Simulation summary

C7H7CuNO6 (space group C2/c)
functional: r²SCAN+rVV10
CB effective mass m_n* within the layers: 5.6 mₑ
electron DOS effective mass: 2.5 mₑ
effective density of states in the conduction band at 300 K: 1e+20 cm^-3
E(next same-spin CB) − E(lowest CB): 0.06 eV
absolute energy difference between the majority- and minority-spin conduction band edges: 1.08 eV
hole effective mass: 13 mₑ

ordered ZrTe0.5S1.5 (space group C2/m)
functional: r²SCAN+rVV10
CB effective mass m_n* within the layers: 0.61 mₑ
electron DOS effective mass: 2.2 mₑ
effective density of states in the conduction band at 300 K: 8.3e+19 cm^-3
energy distance from the lowest conduction band to the next: 0.06 eV
hole effective mass: 0.25 mₑ
hole eff. mass (in-plane): 0.17 mₑ

IrF4 (space group P21/c)
functional: r²SCAN+rVV10
CB effective mass m_n* within the layers: 13 mₑ
electron DOS effective mass: 27 mₑ
effective density of states in the conduction band at 300 K: 3.6e+21 cm^-3
E(next same-spin CB) − E(lowest CB): 0.00 eV
hole effective mass: 13 mₑ
hole eff. mass (in-plane): 8.9 mₑ

KUI6 (space group C2/m)
functional: r²SCAN+rVV10
CB effective mass m_n* within the layers: 7.2 mₑ
electron DOS effective mass: 9.1 mₑ
effective density of states in the conduction band at 300 K: 6.9e+20 cm^-3
E(next same-spin CB) − E(lowest CB): 0.00 eV
hole effective mass: 1.3 mₑ
hole eff. mass (in-plane): 2.1 mₑ